Computed values

* Sr2Rh5As4 (Fmmm, no. 69): r2SCAN ΔEf -0.76 eV atom⁻¹
* TiRhPdZn (I-4m2, no. 119): r2SCAN ΔEf -0.73 eV atom⁻¹
* SrIn6Sn4 (P-6m2, no. 187): r2SCAN ΔEf -0.07 eV atom⁻¹
* RbLaBe2F8 (R-3): r2SCAN ΔEf -3.72 eV atom⁻¹
* CoRuRh2 (P4/mmm, no. 123): r2SCAN ΔEf 0.05 eV atom⁻¹
* Rb2Cu3HgF12 (C2/m, no. 12): r2SCAN ΔEf -2.06 eV atom⁻¹
* VRu2Ir (P1, no. 1): r2SCAN ΔEf -0.31 eV atom⁻¹
* LaMnNiC2 (I-4m2, no. 119): r2SCAN ΔEf -0.15 eV atom⁻¹
* FeSc(AsO4)2 (I-4m2, no. 119): r2SCAN+U ΔEf -2.00 eV atom⁻¹
* Ba2SrIrO6 (Fm-3m): r2SCAN ΔEf -2.30 eV atom⁻¹
* LaMg2SnN (P4/mmm, no. 123): r2SCAN ΔEf -0.77 eV atom⁻¹
* Y4RuTe3 (Cmmm, no. 65): r2SCAN+rVV10 ΔEf -1.23 eV atom⁻¹